* bare copper(111), inhibitor layer of phenol (bound by phenol → C6H5O* + ½ H2), A = 1.48 nm² per cell: rev-vdW-DF2//r²SCAN+rVV10 (remark: r2SCAN+rVV10 missed its lab check on layers' densities and losses; the full layer is bonded otherwise than a lone molecule) saturation uptake per unit area, until sites run out or further molecules gain over 0.5 eV less than the first 4.7 molecules per nm²
* a-Al2O3 (7.2 OH/nm²), inhibitor layer of 1-octanethiol (bound by OctSH + OH* → C8H17S* + H2O), A = 1.11 nm² per cell: r²SCAN+rVV10 (remark: this method missed its lab check on layers' densities and losses; one patch of a glass that a learned potential made; the full layer is unfavourable at 200 °C and 100 Pa; the slab has a lower form) saturation uptake per unit area, until sites run out or further molecules gain over 0.7 eV less than the first 4.5 molecules per nm²
* a-HfO2 (6.7 OH/nm²), inhibitor layer of pivalic acid (bound by tBuCOOH + OH* → C5H9O2* + H2O), A = 1.19 nm² per cell: ωB97M-V//r²SCAN+rVV10 (remark: r2SCAN+rVV10 missed its lab check on layers' densities and losses; one patch of a glass that a learned potential made) saturation uptake per unit area, until sites run out or further molecules gain over 1.0 eV less than the first 3.3 molecules per nm²
* bare tungsten(110), inhibitor layer of bis(dimethylamino)dimethylsilane (bound by SiMe2(NMe2)2 → SiC4H12N* + C2H6N*), A = 1.48 nm² per cell: rev-vdW-DF2//r²SCAN+rVV10 (remark: r2SCAN+rVV10 missed its lab check on layers' densities and losses) saturation uptake per unit area, until sites run out or further molecules gain over 1.4 eV less than the first 1.3 molecules per nm²
* amorphous SiO2 with 4.1 OH per nm², inhibitor layer of imidazole (bound by imidazole → imidazole*), 1.45 nm² cell: HSE06-D3(BJ)//r²SCAN+rVV10 (remark: r2SCAN+rVV10 missed its lab check on layers' densities and losses; one patch of a glass that a learned potential made; the slab has a lower form; this layer may not form) saturation uptake per unit area, until sites run out or further molecules gain over 0.5 eV less than the first 4.1 molecules per nm²
* clean TiN(100) surface, inhibitor layer of CF3COOH (bound by CF3COOH → C2O2F3* + ½ H2), A = 1.78 nm² per cell: RPBE//r²SCAN+rVV10 (remark: r2SCAN+rVV10 missed its lab check on layers' densities and losses) saturation uptake per unit area, until sites run out or further molecules gain over 2.0 eV less than the first 5.6 molecules per nm²
* bare molybdenum(110), inhibitor layer of hexamethyldisilazane (bound by SiMe3(NHSiMe3) → SiC3H10N* + SiC3H9*), A = 1.54 nm² per cell: r²SCAN+rVV10 (remark: this method missed its lab check on layers' densities and losses) saturation uptake per unit area, until sites run out or further molecules gain over 0.8 eV less than the first 1.3 molecules per nm²
* a-Si3N4 with an areal density of 4.3 per nm² for NH2 and 4.3 per nm² for NH, inhibitor layer of butylamine (bound by BuNH2 → C4H11N*), A = 1.16 nm² per cell: r²SCAN+rVV10 (remark: this method missed its lab check on layers' densities and losses; another form might fill its gaps; one patch of a glass that a learned potential made; sensitive to the site; the slab has a lower form) saturation uptake per unit area, until sites run out or further molecules gain over 0.5 eV less than the first 1.7 molecules per nm²
* bare ruthenium(0001), inhibitor layer of 1,3-dimethylimidazol-2-ylidene (bound by IMe → C5H7N2* + ½ H2), A = 1.57 nm² per cell: optB88-vdW//r²SCAN+rVV10 (remark: r2SCAN+rVV10 missed its lab check on layers' densities and losses) saturation uptake per unit area, until sites run out or further molecules gain over 2.0 eV less than the first 3.8 molecules per nm²